Experiment gives Ga0.75Al0.25As (alloy, F-43m) a band gap of 1.81 eV (film, 300 K, direct, reflectivity). Ga3AlAs4 (R3m) (with the lattice vectors of Ga3AlP4) was studied in PBE0, where its calculated band-gap energy equals 2.5 eV. AgCuGa2 (I-4m2) was studied in SCAN, where its electronic density of states near the Fermi level (within about 0.2 eV) equals 0.329 states/eV per atom and its Fermi-surface average of vF equals 10.67 10⁵ m/s. Li3Tl (Fm-3m) (P = 4.5 GPa) was studied in rVV10, where its lowest zone-center optical phonon frequency (negative if imaginary) equals 219.7 1/cm. Within r2SCAN, BaSrCu2S2F2 (P4mm) (under +2.4% shear between [110] and [001]) is found to have a strain energy Es of 1.264 meV/atom and a τ of 0.946 GPa.